At the r2SCAN level, Ag substituting for Si at the (011) twin boundary in C54 TiSi2 (0.88 at./nm² of solute, a < b < c) shows a shortest Ag-Si distance of 2.38 Å, a shortest Ag-Ti distance of 2.63 Å, a Bader charge of the Ag solute of -0.66 e and an expansion normal to the boundary, relative to the clean one of 0.04 Å.